Computed values

ZnAl2SnP4 (I-42m) | r²SCAN | aa component of the lattice thermal conductivity tensor at 300 K (BTE with r2SCAN force constants): 37.25 W/mK | phonon thermal conductivity along b at 300 K from r²SCAN Boltzmann transport calculations: 37.25 W/mK | r2SCAN BTE lattice thermal conductivity along c at 300 K: 27.85 W/mK | cutoff MFP giving half of the total lattice thermal conductivity at 300 K by the BTE with the r2SCAN meta-GGA: 422.9 nm | direction-averaged phonon thermal conductivity of the isotopically pure crystal at 300 K from the Boltzmann transport equation with r2SCAN: 35.94 W/mK | four-phonon scattering rate of heat-carrying phonons normalized to their total rate at 300 K (Boltzmann equation, r2SCAN functional): 6.6 %
ordered Mg$_{0.8}$Cd$_{0.2}$S (R3m, rhombohedral) | r2SCAN+rVV10 | aa component of the lattice thermal conductivity tensor at 300 K (BTE with r2SCAN force constants): 17.40 W/mK | phonon thermal conductivity along b at 300 K from r²SCAN Boltzmann transport calculations: 17.40 W/mK | r2SCAN BTE lattice thermal conductivity along c at 300 K: 4.55 W/mK | cutoff MFP giving half of the total lattice thermal conductivity at 300 K by the BTE with the r2SCAN meta-GGA: 37.1 nm | direction-averaged phonon thermal conductivity of the isotopically pure crystal at 300 K from the Boltzmann transport equation with r2SCAN: 13.70 W/mK | four-phonon scattering rate of heat-carrying phonons normalized to their total rate at 300 K (Boltzmann equation, r2SCAN functional): 13.2 %
Y$_{4}$Ti$_{3}$O$_{12}$ (P1, triclinic) | r²SCAN | aa component of the lattice thermal conductivity tensor at 300 K (BTE with r2SCAN force constants): 4.57 W/mK | phonon thermal conductivity along b at 300 K from r²SCAN Boltzmann transport calculations: 4.27 W/mK | r2SCAN BTE lattice thermal conductivity along c at 300 K: 3.90 W/mK | cutoff MFP giving half of the total lattice thermal conductivity at 300 K by the BTE with the r2SCAN meta-GGA: 40.4 nm | direction-averaged phonon thermal conductivity of the isotopically pure crystal at 300 K from the Boltzmann transport equation with r2SCAN: 4.37 W/mK | four-phonon scattering rate of heat-carrying phonons normalized to their total rate at 300 K (Boltzmann equation, r2SCAN functional): 4.2 %
La$_{2}$PdSe$_{3}$ (Pnma, orthorhombic) | r2SCAN+rVV10 | aa component of the lattice thermal conductivity tensor at 300 K (BTE with r2SCAN force constants): 0.59 W/mK | phonon thermal conductivity along b at 300 K from r²SCAN Boltzmann transport calculations: 1.02 W/mK | r2SCAN BTE lattice thermal conductivity along c at 300 K: 0.59 W/mK | cutoff MFP giving half of the total lattice thermal conductivity at 300 K by the BTE with the r2SCAN meta-GGA: 5.0 nm | direction-averaged phonon thermal conductivity of the isotopically pure crystal at 300 K from the Boltzmann transport equation with r2SCAN: 0.74 W/mK | four-phonon scattering rate of heat-carrying phonons normalized to their total rate at 300 K (Boltzmann equation, r2SCAN functional): 20.0 %
Ga2Al2GeO8 (C2/m) | r²SCAN | aa component of the lattice thermal conductivity tensor at 300 K (BTE with r2SCAN force constants): 13.55 W/mK | phonon thermal conductivity along b at 300 K from r²SCAN Boltzmann transport calculations: 35.21 W/mK | r2SCAN BTE lattice thermal conductivity along c at 300 K: 17.35 W/mK | cutoff MFP giving half of the total lattice thermal conductivity at 300 K by the BTE with the r2SCAN meta-GGA: 78.8 nm | direction-averaged phonon thermal conductivity of the isotopically pure crystal at 300 K from the Boltzmann transport equation with r2SCAN: 22.77 W/mK | four-phonon scattering rate of heat-carrying phonons normalized to their total rate at 300 K (Boltzmann equation, r2SCAN functional): 2.8 %
KP (P2$_{1}$2$_{1}$2$_{1}$, orthorhombic) | r²SCAN | aa component of the lattice thermal conductivity tensor at 300 K (BTE with r2SCAN force constants): 1.62 W/mK | phonon thermal conductivity along b at 300 K from r²SCAN Boltzmann transport calculations: 0.82 W/mK | r2SCAN BTE lattice thermal conductivity along c at 300 K: 0.81 W/mK | cutoff MFP giving half of the total lattice thermal conductivity at 300 K by the BTE with the r2SCAN meta-GGA: 7.1 nm | direction-averaged phonon thermal conductivity of the isotopically pure crystal at 300 K from the Boltzmann transport equation with r2SCAN: 1.08 W/mK | four-phonon scattering rate of heat-carrying phonons normalized to their total rate at 300 K (Boltzmann equation, r2SCAN functional): 9.2 %
SrCaSn (Pnma, orthorhombic) | r²SCAN | aa component of the lattice thermal conductivity tensor at 300 K (BTE with r2SCAN force constants): 1.87 W/mK | phonon thermal conductivity along b at 300 K from r²SCAN Boltzmann transport calculations: 2.22 W/mK | r2SCAN BTE lattice thermal conductivity along c at 300 K: 1.97 W/mK | cutoff MFP giving half of the total lattice thermal conductivity at 300 K by the BTE with the r2SCAN meta-GGA: 25.6 nm | direction-averaged phonon thermal conductivity of the isotopically pure crystal at 300 K from the Boltzmann transport equation with r2SCAN: 2.05 W/mK | four-phonon scattering rate of heat-carrying phonons normalized to their total rate at 300 K (Boltzmann equation, r2SCAN functional): 12.0 %
NaGdPd$_{2}$F$_{8}$ (I422, tetragonal) | r²SCAN (remark: without scattering by spins) | aa component of the lattice thermal conductivity tensor at 300 K (BTE with r2SCAN force constants): 2.84 W/mK | phonon thermal conductivity along b at 300 K from r²SCAN Boltzmann transport calculations: 2.84 W/mK | r2SCAN BTE lattice thermal conductivity along c at 300 K: 4.08 W/mK | direction-averaged phonon thermal conductivity of the isotopically pure crystal at 300 K from the Boltzmann transport equation with r2SCAN: 3.27 W/mK | lattice contribution to the thermal conductivity at 300 K, maximized over direction (Boltzmann equation, r2SCAN functional): 4.08 W/mK
CdGaSbS (R3m, rhombohedral) | r²SCAN | aa component of the lattice thermal conductivity tensor at 300 K (BTE with r2SCAN force constants): 12.05 W/mK | phonon thermal conductivity along b at 300 K from r²SCAN Boltzmann transport calculations: 12.05 W/mK | r2SCAN BTE lattice thermal conductivity along c at 300 K: 10.24 W/mK | cutoff MFP giving half of the total lattice thermal conductivity at 300 K by the BTE with the r2SCAN meta-GGA: 133.3 nm | direction-averaged phonon thermal conductivity of the isotopically pure crystal at 300 K from the Boltzmann transport equation with r2SCAN: 11.69 W/mK | four-phonon scattering rate of heat-carrying phonons normalized to their total rate at 300 K (Boltzmann equation, r2SCAN functional): 17.0 %
K$_{2}$CdO$_{2}$ (Pbcn, orthorhombic) | r²SCAN | aa component of the lattice thermal conductivity tensor at 300 K (BTE with r2SCAN force constants): 1.37 W/mK | phonon thermal conductivity along b at 300 K from r²SCAN Boltzmann transport calculations: 1.79 W/mK | r2SCAN BTE lattice thermal conductivity along c at 300 K: 2.40 W/mK | cutoff MFP giving half of the total lattice thermal conductivity at 300 K by the BTE with the r2SCAN meta-GGA: 22.2 nm | direction-averaged phonon thermal conductivity of the isotopically pure crystal at 300 K from the Boltzmann transport equation with r2SCAN: 1.86 W/mK | four-phonon scattering rate of heat-carrying phonons normalized to their total rate at 300 K (Boltzmann equation, r2SCAN functional): 10.0 %
Al$_{2}$CS (I$\bar{4}$2d, tetragonal) | r²SCAN | aa component of the lattice thermal conductivity tensor at 300 K (BTE with r2SCAN force constants): 62.12 W/mK | phonon thermal conductivity along b at 300 K from r²SCAN Boltzmann transport calculations: 62.12 W/mK | r2SCAN BTE lattice thermal conductivity along c at 300 K: 69.40 W/mK | cutoff MFP giving half of the total lattice thermal conductivity at 300 K by the BTE with the r2SCAN meta-GGA: 130.1 nm | direction-averaged phonon thermal conductivity of the isotopically pure crystal at 300 K from the Boltzmann transport equation with r2SCAN: 65.73 W/mK | four-phonon scattering rate of heat-carrying phonons normalized to their total rate at 300 K (Boltzmann equation, r2SCAN functional): 5.4 %
ordered Cd$_{0.75}$Zn$_{0.25}$O (Pmn2$_{1}$, orthorhombic) | r²SCAN | aa component of the lattice thermal conductivity tensor at 300 K (BTE with r2SCAN force constants): 6.54 W/mK | phonon thermal conductivity along b at 300 K from r²SCAN Boltzmann transport calculations: 5.63 W/mK | r2SCAN BTE lattice thermal conductivity along c at 300 K: 8.20 W/mK | cutoff MFP giving half of the total lattice thermal conductivity at 300 K by the BTE with the r2SCAN meta-GGA: 27.2 nm | direction-averaged phonon thermal conductivity of the isotopically pure crystal at 300 K from the Boltzmann transport equation with r2SCAN: 6.98 W/mK | four-phonon scattering rate of heat-carrying phonons normalized to their total rate at 300 K (Boltzmann equation, r2SCAN functional): 15.0 %
chalcopyrite AgGaSe$_{2}$ | r²SCAN | aa component of the lattice thermal conductivity tensor at 300 K (BTE with r2SCAN force constants): 0.85 W/mK | phonon thermal conductivity along b at 300 K from r²SCAN Boltzmann transport calculations: 0.85 W/mK | r2SCAN BTE lattice thermal conductivity along c at 300 K: 0.74 W/mK | cutoff MFP giving half of the total lattice thermal conductivity at 300 K by the BTE with the r2SCAN meta-GGA: 7.5 nm | direction-averaged phonon thermal conductivity of the isotopically pure crystal at 300 K from the Boltzmann transport equation with r2SCAN: 0.82 W/mK | Γ$_{4ph}$/Γ$_{total}$ of heat-carrying phonons (r2SCAN, 300 K): 35.4 %; vs lab value: thermal conductivity 1.1 W/(m K) (single crystal, in the basal plane), thermal conductivity 1 W/(m K) (single crystal, along c)
ordered InAs$_{0.75}$P$_{0.25}$ (P$\bar{4}$3m, cubic) | r2SCAN+rVV10 | aa component of the lattice thermal conductivity tensor at 300 K (BTE with r2SCAN force constants): 29.28 W/mK | phonon thermal conductivity along b at 300 K from r²SCAN Boltzmann transport calculations: 29.28 W/mK | r2SCAN BTE lattice thermal conductivity along c at 300 K: 29.28 W/mK | cutoff MFP giving half of the total lattice thermal conductivity at 300 K by the BTE with the r2SCAN meta-GGA: 713.0 nm | direction-averaged phonon thermal conductivity of the isotopically pure crystal at 300 K from the Boltzmann transport equation with r2SCAN: 29.34 W/mK | four-phonon scattering rate of heat-carrying phonons normalized to their total rate at 300 K (Boltzmann equation, r2SCAN functional): 33.0 %
InAsSe (Pnma, orthorhombic) | r2SCAN+rVV10 | aa component of the lattice thermal conductivity tensor at 300 K (BTE with r2SCAN force constants): 4.18 W/mK | phonon thermal conductivity along b at 300 K from r²SCAN Boltzmann transport calculations: 10.78 W/mK | r2SCAN BTE lattice thermal conductivity along c at 300 K: 0.92 W/mK | cutoff MFP giving half of the total lattice thermal conductivity at 300 K by the BTE with the r2SCAN meta-GGA: 47.7 nm | direction-averaged phonon thermal conductivity of the isotopically pure crystal at 300 K from the Boltzmann transport equation with r2SCAN: 5.33 W/mK | four-phonon scattering rate of heat-carrying phonons normalized to their total rate at 300 K (Boltzmann equation, r2SCAN functional): 10.4 %
SrTa$_{8}$O$_{14}$ (Pbam, orthorhombic) | r²SCAN | aa component of the lattice thermal conductivity tensor at 300 K (BTE with r2SCAN force constants): 4.15 W/mK | phonon thermal conductivity along b at 300 K from r²SCAN Boltzmann transport calculations: 5.17 W/mK | r2SCAN BTE lattice thermal conductivity along c at 300 K: 7.30 W/mK | cutoff MFP giving half of the total lattice thermal conductivity at 300 K by the BTE with the r2SCAN meta-GGA: 63.2 nm | direction-averaged phonon thermal conductivity of the isotopically pure crystal at 300 K from the Boltzmann transport equation with r2SCAN: 5.59 W/mK | four-phonon scattering rate of heat-carrying phonons normalized to their total rate at 300 K (Boltzmann equation, r2SCAN functional): 10.4 %
Mg$_{2}$In$_{2}$Te$_{5}$ (P$\bar{3}$m1, trigonal) | r2SCAN+rVV10 | aa component of the lattice thermal conductivity tensor at 300 K (BTE with r2SCAN force constants): 2.20 W/mK | phonon thermal conductivity along b at 300 K from r²SCAN Boltzmann transport calculations: 2.20 W/mK | r2SCAN BTE lattice thermal conductivity along c at 300 K: 0.63 W/mK | cutoff MFP giving half of the total lattice thermal conductivity at 300 K by the BTE with the r2SCAN meta-GGA: 20.1 nm | direction-averaged phonon thermal conductivity of the isotopically pure crystal at 300 K from the Boltzmann transport equation with r2SCAN: 1.69 W/mK | four-phonon scattering rate of heat-carrying phonons normalized to their total rate at 300 K (Boltzmann equation, r2SCAN functional): 15.8 %
InSbS$_{4}$ (P2/m, monoclinic) | r2SCAN+rVV10 | aa component of the lattice thermal conductivity tensor at 300 K (BTE with r2SCAN force constants): 10.21 W/mK | phonon thermal conductivity along b at 300 K from r²SCAN Boltzmann transport calculations: 11.66 W/mK | r2SCAN BTE lattice thermal conductivity along c at 300 K: 1.86 W/mK | cutoff MFP giving half of the total lattice thermal conductivity at 300 K by the BTE with the r2SCAN meta-GGA: 57.4 nm | direction-averaged phonon thermal conductivity of the isotopically pure crystal at 300 K from the Boltzmann transport equation with r2SCAN: 7.93 W/mK | four-phonon scattering rate of heat-carrying phonons normalized to their total rate at 300 K (Boltzmann equation, r2SCAN functional): 5.0 %
SrZn2O3 (Immm) | r²SCAN | aa component of the lattice thermal conductivity tensor at 300 K (BTE with r2SCAN force constants): 4.52 W/mK | phonon thermal conductivity along b at 300 K from r²SCAN Boltzmann transport calculations: 4.95 W/mK | r2SCAN BTE lattice thermal conductivity along c at 300 K: 4.09 W/mK | cutoff MFP giving half of the total lattice thermal conductivity at 300 K by the BTE with the r2SCAN meta-GGA: 15.3 nm | direction-averaged phonon thermal conductivity of the isotopically pure crystal at 300 K from the Boltzmann transport equation with r2SCAN: 4.55 W/mK | four-phonon scattering rate of heat-carrying phonons normalized to their total rate at 300 K (Boltzmann equation, r2SCAN functional): 10.6 %
CdGeO3 ilmenite (R-3) | r²SCAN | aa component of the lattice thermal conductivity tensor at 300 K (BTE with r2SCAN force constants): 9.58 W/mK | phonon thermal conductivity along b at 300 K from r²SCAN Boltzmann transport calculations: 9.58 W/mK | r2SCAN BTE lattice thermal conductivity along c at 300 K: 7.31 W/mK | cutoff MFP giving half of the total lattice thermal conductivity at 300 K by the BTE with the r2SCAN meta-GGA: 58.1 nm | direction-averaged phonon thermal conductivity of the isotopically pure crystal at 300 K from the Boltzmann transport equation with r2SCAN: 8.98 W/mK | Γ$_{4ph}$/Γ$_{total}$ of heat-carrying phonons (r2SCAN, 300 K): 6.6 %
RbScO2 (P63/mmc) | r²SCAN | aa component of the lattice thermal conductivity tensor at 300 K (BTE with r2SCAN force constants): 10.00 W/mK | phonon thermal conductivity along b at 300 K from r²SCAN Boltzmann transport calculations: 10.00 W/mK | r2SCAN BTE lattice thermal conductivity along c at 300 K: 7.15 W/mK | cutoff MFP giving half of the total lattice thermal conductivity at 300 K by the BTE with the r2SCAN meta-GGA: 17.3 nm | direction-averaged phonon thermal conductivity of the isotopically pure crystal at 300 K from the Boltzmann transport equation with r2SCAN: 9.13 W/mK | four-phonon scattering rate of heat-carrying phonons normalized to their total rate at 300 K (Boltzmann equation, r2SCAN functional): 8.0 %
BiNiO(AsO$_{4}$) (P$\bar{1}$, triclinic) | r²SCAN (remark: without scattering by spins) | aa component of the lattice thermal conductivity tensor at 300 K (BTE with r2SCAN force constants): 5.24 W/mK | phonon thermal conductivity along b at 300 K from r²SCAN Boltzmann transport calculations: 4.65 W/mK | r2SCAN BTE lattice thermal conductivity along c at 300 K: 4.88 W/mK | direction-averaged phonon thermal conductivity of the isotopically pure crystal at 300 K from the Boltzmann transport equation with r2SCAN: 4.89 W/mK | lattice contribution to the thermal conductivity at 300 K, maximized over direction (Boltzmann equation, r2SCAN functional): 5.62 W/mK
Li$_{2}$Mg$_{2}$Si$_{5}$O$_{13}$ (P$\bar{1}$, triclinic) | r²SCAN | aa component of the lattice thermal conductivity tensor at 300 K (BTE with r2SCAN force constants): 2.87 W/mK | phonon thermal conductivity along b at 300 K from r²SCAN Boltzmann transport calculations: 2.72 W/mK | r2SCAN BTE lattice thermal conductivity along c at 300 K: 3.06 W/mK | cutoff MFP giving half of the total lattice thermal conductivity at 300 K by the BTE with the r2SCAN meta-GGA: 18.2 nm | direction-averaged phonon thermal conductivity of the isotopically pure crystal at 300 K from the Boltzmann transport equation with r2SCAN: 3.02 W/mK | four-phonon scattering rate of heat-carrying phonons normalized to their total rate at 300 K (Boltzmann equation, r2SCAN functional): 16.0 %
Cd$_{2}$ZnS$_{3}$ (Imm2, orthorhombic) | r2SCAN+rVV10 | aa component of the lattice thermal conductivity tensor at 300 K (BTE with r2SCAN force constants): 10.31 W/mK | phonon thermal conductivity along b at 300 K from r²SCAN Boltzmann transport calculations: 8.49 W/mK | r2SCAN BTE lattice thermal conductivity along c at 300 K: 9.02 W/mK | cutoff MFP giving half of the total lattice thermal conductivity at 300 K by the BTE with the r2SCAN meta-GGA: 130.8 nm | direction-averaged phonon thermal conductivity of the isotopically pure crystal at 300 K from the Boltzmann transport equation with r2SCAN: 9.67 W/mK | four-phonon scattering rate of heat-carrying phonons normalized to their total rate at 300 K (Boltzmann equation, r2SCAN functional): 26.9 %
Ca$_{2}$SnO$_{4}$ (Pbam, orthorhombic) | r²SCAN | aa component of the lattice thermal conductivity tensor at 300 K (BTE with r2SCAN force constants): 8.72 W/mK | phonon thermal conductivity along b at 300 K from r²SCAN Boltzmann transport calculations: 8.79 W/mK | r2SCAN BTE lattice thermal conductivity along c at 300 K: 16.92 W/mK | cutoff MFP giving half of the total lattice thermal conductivity at 300 K by the BTE with the r2SCAN meta-GGA: 33.7 nm | direction-averaged phonon thermal conductivity of the isotopically pure crystal at 300 K from the Boltzmann transport equation with r2SCAN: 11.66 W/mK | four-phonon scattering rate of heat-carrying phonons normalized to their total rate at 300 K (Boltzmann equation, r2SCAN functional): 5.8 %
CuCd$_{2}$GaTe$_{4}$ (I$\bar{4}$2m, tetragonal) | r2SCAN+rVV10 | aa component of the lattice thermal conductivity tensor at 300 K (BTE with r2SCAN force constants): 4.57 W/mK | phonon thermal conductivity along b at 300 K from r²SCAN Boltzmann transport calculations: 4.57 W/mK | r2SCAN BTE lattice thermal conductivity along c at 300 K: 3.82 W/mK | cutoff MFP giving half of the total lattice thermal conductivity at 300 K by the BTE with the r2SCAN meta-GGA: 95.9 nm | direction-averaged phonon thermal conductivity of the isotopically pure crystal at 300 K from the Boltzmann transport equation with r2SCAN: 4.38 W/mK | four-phonon scattering rate of heat-carrying phonons normalized to their total rate at 300 K (Boltzmann equation, r2SCAN functional): 18.5 %
BaZnCl4 (Pbcn) | r²SCAN | aa component of the lattice thermal conductivity tensor at 300 K (BTE with r2SCAN force constants): 0.94 W/mK | phonon thermal conductivity along b at 300 K from r²SCAN Boltzmann transport calculations: 0.70 W/mK | r2SCAN BTE lattice thermal conductivity along c at 300 K: 0.62 W/mK | cutoff MFP giving half of the total lattice thermal conductivity at 300 K by the BTE with the r2SCAN meta-GGA: 15.5 nm | direction-averaged phonon thermal conductivity of the isotopically pure crystal at 300 K from the Boltzmann transport equation with r2SCAN: 0.76 W/mK | four-phonon scattering rate of heat-carrying phonons normalized to their total rate at 300 K (Boltzmann equation, r2SCAN functional): 17.0 %
MgZn2BeO4 (I-42m) | r²SCAN | aa component of the lattice thermal conductivity tensor at 300 K (BTE with r2SCAN force constants): 30.22 W/mK | phonon thermal conductivity along b at 300 K from r²SCAN Boltzmann transport calculations: 30.22 W/mK | r2SCAN BTE lattice thermal conductivity along c at 300 K: 26.21 W/mK | cutoff MFP giving half of the total lattice thermal conductivity at 300 K by the BTE with the r2SCAN meta-GGA: 82.4 nm | direction-averaged phonon thermal conductivity of the isotopically pure crystal at 300 K from the Boltzmann transport equation with r2SCAN: 31.32 W/mK | four-phonon scattering rate of heat-carrying phonons normalized to their total rate at 300 K (Boltzmann equation, r2SCAN functional): 4.8 %
ZrSnO$_{4}$ (Cmmm, orthorhombic) | r²SCAN | aa component of the lattice thermal conductivity tensor at 300 K (BTE with r2SCAN force constants): 24.21 W/mK | phonon thermal conductivity along b at 300 K from r²SCAN Boltzmann transport calculations: 25.82 W/mK | r2SCAN BTE lattice thermal conductivity along c at 300 K: 39.23 W/mK | cutoff MFP giving half of the total lattice thermal conductivity at 300 K by the BTE with the r2SCAN meta-GGA: 63.0 nm | direction-averaged phonon thermal conductivity of the isotopically pure crystal at 300 K from the Boltzmann transport equation with r2SCAN: 30.60 W/mK | four-phonon scattering rate of heat-carrying phonons normalized to their total rate at 300 K (Boltzmann equation, r2SCAN functional): 4.0 %
Zn$_{2}$Sc$_{2}$O$_{5}$ (R3m, rhombohedral) | r²SCAN | aa component of the lattice thermal conductivity tensor at 300 K (BTE with r2SCAN force constants): 11.92 W/mK | phonon thermal conductivity along b at 300 K from r²SCAN Boltzmann transport calculations: 11.92 W/mK | r2SCAN BTE lattice thermal conductivity along c at 300 K: 8.14 W/mK | cutoff MFP giving half of the total lattice thermal conductivity at 300 K by the BTE with the r2SCAN meta-GGA: 31.4 nm | direction-averaged phonon thermal conductivity of the isotopically pure crystal at 300 K from the Boltzmann transport equation with r2SCAN: 10.84 W/mK | four-phonon scattering rate of heat-carrying phonons normalized to their total rate at 300 K (Boltzmann equation, r2SCAN functional): 8.3 %
CuCd$_{2}$GaS$_{4}$ (I$\bar{4}$2m, tetragonal) | r²SCAN | aa component of the lattice thermal conductivity tensor at 300 K (BTE with r2SCAN force constants): 5.59 W/mK | phonon thermal conductivity along b at 300 K from r²SCAN Boltzmann transport calculations: 5.59 W/mK | r2SCAN BTE lattice thermal conductivity along c at 300 K: 4.78 W/mK | cutoff MFP giving half of the total lattice thermal conductivity at 300 K by the BTE with the r2SCAN meta-GGA: 105.4 nm | direction-averaged phonon thermal conductivity of the isotopically pure crystal at 300 K from the Boltzmann transport equation with r2SCAN: 5.40 W/mK | four-phonon scattering rate of heat-carrying phonons normalized to their total rate at 300 K (Boltzmann equation, r2SCAN functional): 18.5 %
Cr4GeS8 (F-43m) | r²SCAN (remark: without scattering by spins) | aa component of the lattice thermal conductivity tensor at 300 K (BTE with r2SCAN force constants): 13.21 W/mK | phonon thermal conductivity along b at 300 K from r²SCAN Boltzmann transport calculations: 13.21 W/mK | r2SCAN BTE lattice thermal conductivity along c at 300 K: 13.21 W/mK | direction-averaged phonon thermal conductivity of the isotopically pure crystal at 300 K from the Boltzmann transport equation with r2SCAN: 13.41 W/mK | lattice contribution to the thermal conductivity at 300 K, maximized over direction (Boltzmann equation, r2SCAN functional): 13.21 W/mK